First-principles data

According to r²SCAN, monoclinic Sc8IrSn2 intermetallic (#12) has a per-atom electron population of the occupied Sn(5p) states of 3.5 and an occupied Sn 5p band center relative to the Fermi level of -2.66 eV. According to r2SCAN+U+rVV10, triclinic C12H22Cl2CoN2O12 (#2) has a calculated minimum vertical gap between the valence and conduction bands of 3.05 eV. At the r²SCAN level, trigonal La2Cu4GaAl intermetallic (#164) shows an abs(CQ) for Ga of 17.0 MHz, a max. NQR freq. (Ga) of 8.48 MHz, a Vzz at the Al nucleus of 1.87 ×10²¹ V/m², an electric field gradient asymmetry η at the aluminum nucleus of 0.00, an abs(CQ) for Al of 6.64 MHz and a max. NQR freq. (Al) of 1.99 MHz. At the r²SCAN level, beta-NbON shows a single-crystal elastic constant C11 of 425 GPa, a single-crystal elastic constant C12 of 178 GPa, a single-crystal elastic constant C13 of 144 GPa, a single-crystal elastic constant C22 of 514 GPa, a single-crystal elastic constant C23 of 169 GPa and a single-crystal elastic constant C33 of 446 GPa. According to r²SCAN, monoclinic Ca2PdAs (calcium palladium arsenide) (#11) has a per-atom electron population of the occupied Pd(4d) states of 9.6, an occupied Pd 4d band center relative to the Fermi level of -2.75 eV, a per-atom electron population of the occupied As(4s) states of 1.8, an occupied As 4s band center relative to the Fermi level of -10.81 eV, a per-atom electron population of the occupied As(4p) states of 4.6 and an occupied As 4p band center relative to the Fermi level of -2.63 eV. At the r²SCAN level, orthorhombic NdRhGe (neodymium rhodium germanide) (#62) shows an average volume per atom of 19.9 Å³ per atom. At the r²SCAN level, glaserite-type Rb3LuV2O8 shows an energy separation between the two highest valence bands of 0.00 eV. At the r2SCAN+rVV10 level, trigonal GdYMn2Cl2 (gadolinium yttrium manganese chloride) (#156) shows a site-projected magnetic moment of Gd of 7.14 μ_B and a site-projected magnetic moment of Y of -0.13 μ_B. According to r²SCAN, monoclinic Ni3Rh2B2 (nickel rhodium boride) (#12) has a σ_abs/V for a small spherical nanoparticle in water at λ = 400–700 nm of 18 μm²/μm³ and a σ_abs/V for a small spherical nanoparticle in water at λ = 700–1350 nm of 4.1 μm²/μm³. At the r2SCAN shifted to the HSE06 gap with spin–orbit coupling level, trigonal Cs2LiIrH6 (cesium lithium iridium hydride) (#164) shows a RI at 589 nm (polarization ⊥ c) of 1.83 and a n (E ∥ c, λ = 589 nm) of 1.84. At the r²SCAN level, Sc2Mn2Ge2C (C2/m) shows a per-atom electron population of the occupied Sc(3d) states of 1.8, an occupied Sc 3d band center relative to the Fermi level of -2.56 eV, a per-atom electron population of the occupied Mn(3d) states of 5.7, an occupied Mn 3d band center relative to the Fermi level of -2.92 eV, a per-atom electron population of the occupied Ge(4s) states of 1.4 and an occupied Ge 4s band center relative to the Fermi level of -9.43 eV. At the r²SCAN level, Rb2SeOF4 (Cmcm) shows a bulk modulus B0 of 27 GPa. At the r²SCAN level, orthorhombic MgRhCuIn intermetallic (#47) shows a worst-axis ρ0λ of 13.6 ×10⁻¹⁶ Ω m². At the r²SCAN level, triclinic V2Te3 (vanadium telluride) (#2) shows a total magnetic moment per atom of 0.81 Bohr magnetons per atom. According to r²SCAN, cubic Fe2IrSi (iron iridium silicide) (#216) has a partial DOS of Fe 3d states at EF per eV and Fe atom of 0.44, a partial DOS of Ir 5d states at EF per eV and Ir atom of 0.40 and a partial DOS of Si 3p states at EF per eV and Si atom of 0.15. At the r²SCAN level, MgBeO2 (Pna21) shows a single-crystal elastic constant C11 of 250 GPa, a single-crystal elastic constant C12 of 133 GPa, a single-crystal elastic constant C13 of 103 GPa, a single-crystal elastic constant C22 of 270 GPa, a single-crystal elastic constant C23 of 127 GPa and a single-crystal elastic constant C33 of 258 GPa.